| compound | space group | case | theory | remark | average electron effective mass [m₀] |
|---|---|---|---|---|---|
| lanthanum orthophosphate (LaPO4) | I41/a, No. 88 | - | GGA-PBEsol | doubtful: two programs disagree under PBEsol | 5.42 |
| KMgCuSe2 | P2/c | - | r2SCAN meta-GGA | - | 0.62 |
| C4H5BrN2O | P-1, No. 2 | - | TASK | doubtful | 4.58 |
| BeZn4Se5 | I-4, No. 82 | in the unit cell of BeCd4Se5 | PBEsol+D3(BJ) | - | 0.09 |
| C10H6Ga2F4N4 | C2/m, No. 12 | -1.5% strain applied along the [001] axis | HSE06+D3(BJ) | doubtful | 3.47 |
| ZnTlGaSe2Te2 | C2, No. 5 | - | DFT-LDA | doubtful: the gap is so narrow that the bands may be inverted | 0.17 |
| ordered Hf0.5Ti1.5SiC3 | P3m1, No. 156 | +2.4% strain applied along the [11-20] axis | GGA-PBEsol | doubtful | 0.66 |
| V2WO8 | Cmm2 | +1% biaxial strain in the (001) plane | r2SCAN meta-GGA | - | 0.85 |
| ordered PbZn2S0.5Se2.5 | P3m1, No. 156 | - | HSE06 hybrid DFT | - | 1.14 |
| BaLuTe2Cl | P4/mmm, No. 123 | - | GGA-PBEsol | - | 0.22 |
| C4H12Si | Pnma, No. 62 | - | r2SCAN+D4 | - | 0.58 |
| ordered K0.5Na0.5SrCl3 | R3, No. 146 | under biaxial strain of -0.8% in the (10-10) plane | DFT-LDA | - | 0.42 |